crystal  symmetry  case  theory  result
Nb7 V1  P4/mmm  -  vdW-DF-cx  D(E) averaged from about 0.2 eV below to about 0.2 eV above E_F 1.620 states/eV per atom
Fe2 Rh1 Zr3  P4/mmm  -  TM  D(E) averaged from about 0.2 eV below to about 0.2 eV above E_F 0.589 states/eV per atom; spin polarization around the Fermi energy 43.80 %; maximum local spin moment 0.928 Bohr magnetons
Ti5 W1  Amm2  -  r²SCAN  D(E) averaged from about 0.2 eV below to about 0.2 eV above E_F 1.308 states/eV per atom
Pd2NiSi4  C2/m  +1.6% uniaxial strain along [100], other dimensions held  LDA  D(E) averaged from about 0.2 eV below to about 0.2 eV above E_F 0.345 states/eV per atom
Au2 Cu3  C2/m  -  SOGGA  D(E) averaged from about 0.2 eV below to about 0.2 eV above E_F 0.294 states/eV per atom; total-energy difference E − E_R-3m -77.90 meV atom⁻¹
Al1 Ta1 W6  P4/mmm  -  PBEsol  D(E) averaged from about 0.2 eV below to about 0.2 eV above E_F 0.731 states/eV per atom
Hf1 Se6 Ti1 V1  Cm  +1.5% [010] uniaxial strain  r2SCAN+D3(BJ)  D(E) averaged from about 0.2 eV below to about 0.2 eV above E_F 0.372 states/eV per atom; spin polarization around the Fermi energy 60.22 %; maximum local spin moment 1.484 Bohr magnetons; E_strain 1.329 meV atom⁻¹; uniaxial stress (+ tensile, − compressive) 1.358 GPa
Cu3In2Ag  Amm2  -  WC  D(E) averaged from about 0.2 eV below to about 0.2 eV above E_F 0.255 states/eV per atom
Ag1 Hf1 Pd1  I4mm  +0.5% [110] uniaxial strain  r2SCAN+rVV10  D(E) averaged from about 0.2 eV below to about 0.2 eV above E_F 0.340 states/eV per atom; mean carrier speed at the Fermi energy 5.693 10⁵ m/s
Co2 Hf2 In1 Ir2 Pb1  P-4m2  -  PBEsol  D(E) averaged from about 0.2 eV below to about 0.2 eV above E_F 0.681 states/eV per atom; spin polarization around the Fermi energy -16.15 %; maximum local spin moment 1.213 Bohr magnetons
PtCuAl  Imma  -  LAK  D(E) averaged from about 0.2 eV below to about 0.2 eV above E_F 0.362 states/eV per atom
AuCu3  P4/nmm  -  PBEsol  D(E) averaged from about 0.2 eV below to about 0.2 eV above E_F 0.308 states/eV per atom